* gaseous TiH2, name: titanium dihydride: PBE0-D3(BJ)//ωB97X-D3(BJ) (remark: not checked against measurements) vertical ionisation energy (VIE) 7.71 eV, AIE (cation rearranges) 6.86 eV, vertical electron affinity (VEA) 0.47 eV
* gaseous AlCl3(SMe2), name: trichloro(dimethyl sulfide)aluminium: B2GP-PLYP-D3(BJ)//ωB97X-D3(BJ) (remark: not checked against measurements) vertical ionisation energy (VIE) 10.67 eV, adiabatic ionisation energy (cation relaxes to weakly associated fragments) 9.45 eV, AEA (anion consists of loosely bound fragments) 1.14 eV, negative-ion vertical detachment energy (ion made up of loosely held fragments) 4.87 eV
* gaseous SeMe2, name: dimethylselenium: B2GP-PLYP-D3(BJ)//ωB97X-D3(BJ) vertical ionisation energy (VIE) 8.27 eV
* gaseous Re(OH), name: hydroxorhenium: ωB97M-V//ωB97X-D3(BJ) (remark: not checked against measurements) vertical ionisation energy (VIE) 8.00 eV, adiabatic ionization energy 7.94 eV, vertical electron affinity (VEA) 0.49 eV, adiabatic electron affinity EA_ad 0.70 eV, vertical detachment energy of the anion 1.04 eV
* gaseous [GaH3]2, name: gallium trihydride dimer: B2GP-PLYP-D3(BJ)//ωB97X-D3(BJ) vertical ionisation energy (VIE) 11.00 eV
* gaseous SnBr2I, name: dibromoiodotin: PBE0-D3(BJ)//ωB97X-D3(BJ) (remark: not checked against measurements) vertical ionisation energy (VIE) 8.71 eV, adiabatic ionization energy 8.06 eV, adiabatic electron affinity EA_ad 3.87 eV
* gaseous HCOF, name: formyl fluoride: r2SCAN-D4//ωB97X-D3(BJ) (remark: this method's mean absolute error is over its lab check's limit) vertical ionisation energy (VIE) 12.41 eV
* gaseous RuBr(CO)2, name: bromodicarbonylruthenium: r2SCAN-D4//ωB97X-D3(BJ) (remark: not checked against measurements) vertical ionisation energy (VIE) 9.23 eV, adiabatic ionization energy 8.73 eV, vertical electron affinity (VEA) 2.46 eV, adiabatic electron affinity EA_ad 2.73 eV, vertical detachment energy of the anion 2.82 eV